Simulation summary

Crystal, Space group, Method, Reflectance at 450 nm [%], Reflectance at 550 nm [%], Reflectance at 633 nm [%], Reflectance at 650 nm [%]
tetragonal Y5Ir2Au, I4/mcm, r²SCAN, 53, 55, 56, 57